Calculations on triclinic Cs9Mo6O40Re5 (P1) with r²SCAN, of the electrons alone, at long wavelengths yield a refraction index of 1.650 and an optical anisotropy Δn of 0.061.
Calculations on orthorhombic B3Ca4NaO9 (Ama2) with r²SCAN, of the electrons alone, at long wavelengths yield a refraction index of 1.721 and an optical anisotropy Δn of 0.043.